Computed values

detailed balance with unit sticking on r2SCAN+rVV10//rev-vdW-DF2 predicts that CH₃CHCH₂ adsorbed on the Mo(111) surface (remark: the same calculation in rev-vdW-DF2 missed its lab check on binding energies) has a log10 of the desorption rate constant in s⁻¹ at 200 °C of -1.3, a log10 of the desorption rate constant in s⁻¹ at 300 °C of 1.9 and a log10 of the desorption rate constant in s⁻¹ at 400 °C of 4.2. optB88-vdW//r2SCAN+rVV10 gives the reaction [C4H12NSi]* + Mo(cht)(CO)3 → [C4H12NSi]Mo(cht)(CO)2* + CO (Mo(cht)(CO)3 = tricarbonyl(cycloheptatriene)molybdenum) at a full inhibitor layer of bis(dimethylamino)dimethylsilane (bound by SiMe2(NMe2)2 + H* → SiC4H12N* + C2H7N; 2.1 per nm²), less one molecule per cell, on non-crystalline SiO₂ with 4.1 surface OH groups per square nanometer (supercell area of 1.45 nm²) (remark: not checked against measurements; one patch of a glass that a learned potential made; the reference layer relaxed to a lower form; the slab has a lower form) an adsorbed-product state energy with respect to the isolated reactants of 0.48 eV and an overall reaction energy, separated reactants to separated products of 0.77 eV.